First-principles data

Crystal & System & Theory & Remark & Log10 of the net rate per site in s⁻¹, ignoring competing reactions (150 °C) & Log10 of the net rate per site in s⁻¹, ignoring competing reactions (250 °C) & Log10 of the net rate per site in s⁻¹, ignoring competing reactions (350 °C) \\
\hline
amorphous SiO2 with 4.1 OH per nm² & reaction [CHO2]* + Ru(tmm)(CO)3 → [CHO2]Ru(tmm)(CO)2* + CO (Ru(tmm)(CO)3 = tricarbonyl(trimethylenemethane)ruthenium) at a full inhibitor layer of HCOOH (bound by HCOOH + OH* → CHO2* + H2O; 4.1 per nm²), less one molecule per cell,, 1.45 nm² cell, gas at 10 Pa & transition-state theory on rev-vdW-DF2//r²SCAN+rVV10 & not checked against measurements; an unconfirmed saddle; one patch of a glass that a learned potential made; the slab has a lower form; with estimated vibrations & -17.2 & -14.2 & -12.2 \\